First-principles data

compound  case  functional  remark  energy change from the stoichiometric interface (relative to O2 and N2 at 0 K, uncorrected) [eV per O replaced]
a shorted capacitor of polar (Pca21) ZrO2 (001) between Mo(110) electrodes  8 cation planes thick, bcc Mo strained to fit the film, abrupt single-domain model, polarization counted from cubic fluorite, with 1/2 O removed and 1/2 N added for each outermost cation at its top interface, polarized toward the top interface  RPBE on r²SCAN+rVV10 geometries  not checked against measurements; includes any change in the interface's reconstruction  2.13